Calculated properties

Q: What does r2SCAN+rVV10 give for a freestanding (001)-oriented antipolar Pbca Hf0.5Zr0.5O2 thin film with a thickness of 6 cation layers (indices on the 10.0×5.2×5.1 Å cell, Hf/Zr in alternate planes, no passivation, 1 Sr_Hf and 1 V_O per 53 Å² supercell, dopants directly beneath the surface cation layer) (remark: this method missed its lab check; includes a lasting rearrangement of the host; the doped film is only metastable with the dopants in the middle; includes a rearrangement of a face with the dopants in the middle)?
A: The dopant segregation energy referenced to the mid-film site, negative when segregation is favored is -1.262 eV per Sr.

Q: What does LDA on r2SCAN+rVV10 geometries give for a free-standing TiO2(110) thin film (rutile, P42/mnm, 6 cation layers) (dopants in the second cation layer: 1 Sr for Ti and 1 O vacancy in a bare 2×1 cell of 38 Å²) (remark: the same calculation in r2SCAN+rVV10 missed its lab check)?
A: The dopant segregation energy referenced to the mid-film site, negative when segregation is favored is -0.328 eV per Sr.

Q: What does one-shot HSE06 on r2SCAN+rVV10 orbitals and geometries give for a free-standing (0001) film of 6 cation layers cut from hexagonal (P-3m1) La2O3 ((hkl) relative to a 3.9 Å × 3.9 Å × 6.1 Å cell, 2 × 2 in-plane supercell, adsorbate-free, 2 Sr on La sites with 1 V_O per 53 Å² cell, dopants in the first cation layer) (remark: the same calculation in r2SCAN+rVV10 missed its lab check)?
A: The dopant segregation energy referenced to the mid-film site, negative when segregation is favored is -0.151 eV per Sr.

Q: What does one-shot HSE06 on r2SCAN+rVV10 orbitals and geometries give for an isolated slab with 6 metal-atom layers built from bulk P42/nmc ZrO2 in the (101) orientation (indexed on a 3.6 × 3.6 × 5.2 Å cell, with 2 H2O taken up on each face, doped with 1 Sr for Zr and 1 O vacancy per 45 Å² cell, dopants in the outermost cation layer) (remark: the same calculation in r2SCAN+rVV10 missed its lab check; includes a rearrangement of a face with the dopants in the middle)?
A: The dopant segregation energy referenced to the mid-film site, negative when segregation is favored is -1.746 eV per Sr.